PET-MAD-S 1.6 (machine-learned potential) predicts that YTeF (space group R-3m) has a heat of formation of -2.88 eV atom⁻¹.
MACE-MPA-0 (machine-learned potential) gives Cs2KRbSe2 (cesium potassium rubidium selenide) (space group P-4m2, #115) a heat of formation of -1.08 eV atom⁻¹.
DFT (LDA) predicts that calcium scandate (space group P21/m, #11) (remark: doubtful: it includes the strain energy of another functional's geometry) has a heat of formation of -3.74 eV atom⁻¹.
DFT-PBEsol gives SrCaCu2 (space group Amm2) a heat of formation of -0.06 eV atom⁻¹.
DFT-HSE06 gives MgAl2Te4 (magnesium aluminum telluride) (space group I-4, #82) (remark: doubtful: it includes the strain energy of another functional's geometry) a heat of formation of -0.72 eV atom⁻¹.
SevenNet-l3i5 (machine-learned potential) gives NbNiSi (space group Imma) a heat of formation of -0.63 eV atom⁻¹.
r2SCAN+rVV10 predicts that GeS5Sn4 (space group I4, #79) (remark: doubtful: it includes the strain energy of another functional's geometry) has a heat of formation of -0.43 eV atom⁻¹.
DFT-r2SCAN predicts that MgP2 (magnesium phosphide) (space group I4122, #98) has a heat of formation of -0.47 eV atom⁻¹.
r2SCAN+rVV10 gives AsBaO8PZr (space group Cm, #8) (remark: doubtful: it includes the strain energy of another functional's geometry) a heat of formation of -2.81 eV atom⁻¹.
DFT-r2SCAN predicts that Sr2ZrSnO6 (strontium zirconium tin oxide) (space group C2/m, #12) has a heat of formation of -3.05 eV atom⁻¹.
AM05 gives KNa2Au3P2 (space group R-3m) (remark: doubtful: it includes the strain energy of another functional's geometry) a heat of formation of -0.40 eV atom⁻¹.
rev-vdW-DF2 predicts that WTiMo2S8 (space group P-6m2) has a heat of formation of -1.11 eV atom⁻¹.
r2SCAN+SOC predicts that Ag2ZnHfTe4 (silver zinc hafnium telluride) (space group I-4, #82) (remark: doubtful: it includes the strain energy of another functional's geometry) has a heat of formation of -0.43 eV atom⁻¹.
DFT-r2SCAN gives Li3CrMo2O6 (space group C2/m) (remark: not the ground state; doubtful) a heat of formation of -2.09 eV atom⁻¹.
SevenNet-l3i5 (machine-learned potential) gives Rb2NaLiTe2 (rubidium sodium lithium telluride) (space group P-4m2, #115) a heat of formation of -1.03 eV atom⁻¹.
PET-OMAD-S (machine-learned potential) gives CaSr2Sb2 (calcium strontium antimonide) (space group P-3m1, #164) a heat of formation of -1.00 eV atom⁻¹.